First-principles data

We ran r2SCAN on triclinic C3Ga2Hf5 [P-1] and found that its D(E) averaged from about 0.4 eV below to about 0.4 eV above EF is 0.246 states/eV per atom. We ran LDA on cubic Co4IrNb [F-43m] and found that its D(E) averaged from about 0.4 eV below to about 0.4 eV above EF is 1.486 states/eV per atom, its spin polarization near EF is -42.84 % and its maximum local spin moment is 1.174 Bohr magnetons. We ran PBEsol on a neutral Ba vacancy in Ba2Ir3O8 [C2/m] (26-atom cell) (remark: doubtful: the average over energy may be far from the value at the Fermi level itself, and can even change the other way) and found that its D(E) averaged from about 0.4 eV below to about 0.4 eV above EF is 0.483 states/eV per atom. We ran HSE12s on substitutional platinum on the palladium site (PtPd) in CsCl-type AlPd (on 1 of 16 sublattice sites) and found that its D(E) averaged from about 0.4 eV below to about 0.4 eV above EF is 0.279 states/eV per atom. When substitutional indium on the gallium site (InGa) (5-fold site) in orthorhombic Al4Ca2CuGa3 [C222] (on 1 of 9 sublattice sites) is calculated with r2SCAN, the D(E) averaged from about 0.4 eV below to about 0.4 eV above EF is 0.251 states/eV per atom. When a neutral yttrium vacancy defect (VY) in tetragonal GaRh2SiY [P4/nmm] (30-atom supercell) is calculated with r2SCAN+SOC, the D(E) averaged from about 0.4 eV below to about 0.4 eV above EF is 0.471 states/eV per atom. When a neutral Sb vacancy in Pd2AuSnSb [P3m1] (30-atom cell) is calculated with PBEsol, the D(E) averaged from about 0.4 eV below to about 0.4 eV above EF is 0.384 states/eV per atom. We ran r2SCAN on substitutional silicon on the cobalt site (SiCo) in B2 CoTi [Pm-3m] (on 1 of 16 sublattice sites) and found that its D(E) averaged from about 0.4 eV below to about 0.4 eV above EF is 0.677 states/eV per atom, its spin polarization near EF is 64.26 %, its net spin magnetisation per cell is 15.07 Bohr magnetons and its maximum local spin moment is 1.473 Bohr magnetons. We ran MS0 on TaNb2W5 [I4/mmm] and found that its D(E) averaged from about 0.4 eV below to about 0.4 eV above EF is 0.506 states/eV per atom. When orthorhombic Al2As3In2N [Amm2] is calculated with r2SCAN+SOC, the D(E) averaged from about 0.4 eV below to about 0.4 eV above EF is 0.149 states/eV per atom. We ran optB88-vdW on substitutional lithium on the magnesium site (LiMg) in tetragonal BaGe2Mg2 [I4/mmm] (on 1 of 10 sublattice sites) and found that its D(E) averaged from about 0.4 eV below to about 0.4 eV above EF is 0.308 states/eV per atom. When substitutional gallium on the aluminum site (GaAl) (5-fold site) in tetragonal Al6AuBa [P4/mmm] (on 1 of 24 sublattice sites) is calculated with LDA, the D(E) averaged from about 0.4 eV below to about 0.4 eV above EF is 0.259 states/eV per atom. We ran PBEsol on Ir substituting for V in D022 VPt3 [I4/mmm] (1 in 8) and found that its D(E) averaged from about 0.4 eV below to about 0.4 eV above EF is 0.924 states/eV per atom, its spin polarization near EF is 14.90 %, its net spin magnetisation per cell is 3.288 Bohr magnetons and its maximum local spin moment is 0.856 Bohr magnetons. When Hf3ZrNi2Ge2Si2 [Cm] is calculated with BEEF-vdW, the D(E) averaged from about 0.4 eV below to about 0.4 eV above EF is 0.502 states/eV per atom. When As substituting for O in Mg2VO4 [Fd-3m] (1 in 16) is calculated with HSE06, the D(E) averaged from about 0.4 eV below to about 0.4 eV above EF is 0.002 states/eV per atom, the net spin magnetisation per cell is 3 Bohr magnetons and the maximum local spin moment is 0.851 Bohr magnetons. We ran r2SCAN on triclinic AsLa6P2Te3 [P-1] and found that its D(E) averaged from about 0.4 eV below to about 0.4 eV above EF is 0.410 states/eV per atom. We ran PBEsol on substitutional magnesium on the zinc site (MgZn) in hexagonal InLaZn [P6_3mc] (on 1 of 8 sublattice sites) and found that its D(E) averaged from about 0.4 eV below to about 0.4 eV above EF is 0.449 states/eV per atom. We ran r2SCAN on a neutral Nb-on-W antisite (site 2 of 3) in TaNb4W5 [P4/mmm] (40-atom cell) and found that its D(E) averaged from about 0.4 eV below to about 0.4 eV above EF is 0.749 states/eV per atom. When HfNbZn2 [P4/mmm] is calculated with r2SCAN, the D(E) averaged from about 0.4 eV below to about 0.4 eV above EF is 0.566 states/eV per atom. When Cr substituting for W in Ta2WMn [Fm-3m] (25% Cr) is calculated with WC, the D(E) averaged from about 0.4 eV below to about 0.4 eV above EF is 0.686 states/eV per atom. When trigonal Ge2MgSrZn2 [P-3m1] is calculated with HSE06, the D(E) averaged from about 0.4 eV below to about 0.4 eV above EF is 0.138 states/eV per atom. We ran HSE12 on Sc2CoGa [P4/mmm] and found that its D(E) averaged from about 0.4 eV below to about 0.4 eV above EF is 0.305 states/eV per atom, its spin polarization near EF is 23.34 % and its maximum local spin moment is 1.813 Bohr magnetons. We ran r2SCAN on Ga substituting for Al in Hf2Ir2CoNiAl2 [P-4m2] (25% Ga) and found that its D(E) averaged from about 0.4 eV below to about 0.4 eV above EF is 0.419 states/eV per atom, its spin polarization near EF is 30.69 %, its net spin magnetisation per cell is 2.303 Bohr magnetons and its maximum local spin moment is 1.433 Bohr magnetons. When trigonal Ag2S6SeV3 [P31m] is calculated with HSE06, the D(E) averaged from about 0.4 eV below to about 0.4 eV above EF is 0.376 states/eV per atom. When N substituting for C in Pb2CGe [R3m] (14.3% N) is calculated with LDA, the D(E) averaged from about 0.4 eV below to about 0.4 eV above EF is 0.248 states/eV per atom. We ran PBEsol on tetragonal InSc2Si2 [P4/mbm] and found that its D(E) averaged from about 0.4 eV below to about 0.4 eV above EF is 0.445 states/eV per atom, its isotropic shear modulus μ (Hill approximation) is 63.25 GPa, its Young's modulus (Voigt–Reuss–Hill average) is 155.7 GPa, its elastic stiffness coefficient c11 is 163.2 GPa, its elastic stiffness coefficient c12 is 75.38 GPa and its elastic stiffness coefficient c13 is 57.34 GPa. We ran PBEsol on a neutral Ca vacancy in Ca2IrO4 [Cmmm] (28-atom cell) and found that its D(E) averaged from about 0.4 eV below to about 0.4 eV above EF is 0.506 states/eV per atom. We ran HSE06 on a neutral Zr vacancy (site 3 of 3) in Zr5Ru6Al [Immm] (24-atom cell) and found that its D(E) averaged from about 0.4 eV below to about 0.4 eV above EF is 0.404 states/eV per atom. When AlB3PSb3 [Pm] is calculated with r2SCAN, the D(E) averaged from about 0.4 eV below to about 0.4 eV above EF is 0.185 states/eV per atom. We ran HSE06 on the neutral hydrogen interstitial (H_i) in trigonal N3Ti2Zr [P-3m1] (48-atom supercell) and found that its D(E) averaged from about 0.4 eV below to about 0.4 eV above EF is 0.306 states/eV per atom. When substitutional lanthanum on the barium site (LaBa) in tetragonal Ag2BaSn2 [I4/mmm] (on 1 of 5 sublattice sites) is calculated with PBEsol, the D(E) averaged from about 0.4 eV below to about 0.4 eV above EF is 0.375 states/eV per atom. We ran PBEsol on Mn substituting for Ni in Ni3In [Pm-3m] (8.33% Mn) and found that its D(E) averaged from about 0.4 eV below to about 0.4 eV above EF is 1.034 states/eV per atom, its spin polarization near EF is -11.89 %, its net spin magnetisation per cell is 5.436 Bohr magnetons and its maximum local spin moment is 3.388 Bohr magnetons.